Nb11W (Immm, #71) was studied in PET-OMat-S (machine-learned potential), where its formation energy equals 0.0 eV per atom. Tb2Co2Al (Immm, #71) was studied in GGA-PBEsol, where its formation energy equals -0.4 eV per atom. SrAlNbO5 (C2/c, #15) was studied in LDA (remark: doubtful: it includes the strain energy of another functional's geometry), where its formation energy equals -3.3 eV per atom. SrAgZn2In (Imm2, #44) was studied in HSE (remark: doubtful: it includes the strain energy of another functional's geometry), where its formation energy equals -0.2 eV per atom. Within GGA-PBEsol, LuScC3N6 (R3, #146) is found to have a formation energy of -0.8 eV per atom. chalcopyrite zinc germanium nitride was studied in r²SCAN (remark: doubtful: two programs disagree under PBEsol), where its formation energy equals -0.4 eV per atom. CsK3Sc4Te8 (Imm2, #44) was studied in GGA-PBEsol, where its formation energy equals -1.2 eV per atom. Ca2Sn2AsP (P4mm, #99) was studied in BEEF-vdW (remark: doubtful: it includes the strain energy of another functional's geometry), where its formation energy equals -0.7 eV per atom. Within PET-MAD-S 1.6 (machine-learned potential), ZrTa5Ru8Ga2 (P2/m, #10) is found to have a formation energy of -0.5 eV per atom. ZnSiO3 (zinc metasilicate) (Pnma, #62) was studied in HSE, where its formation energy equals -2.1 eV per atom. Experiment gives ZnSiO3 (phase not stated) a formation enthalpy of -1260 kJ/mol (298 K). Y6AgAuZn4 (I4/mmm) was studied in r2SCAN+rVV10, where its formation energy equals -0.5 eV per atom. LaYMg2Cd4 (P4/mmm, #123) was studied in vdW-DF-cx (remark: doubtful: it includes the strain energy of another functional's geometry), where its formation energy equals -0.3 eV per atom.